Computed values

When RbKSrCr$_2$O$_8$ [#160] is calculated with revTPSS (remark: doubtful: it includes the strain energy of another functional's geometry), the K$_2$SrCr$_2$O$_8$–Rb$_2$SrCr$_2$O$_8$ mixing energy (R$\bar{3}$m endmembers as reference) is 2.227 meV per atom.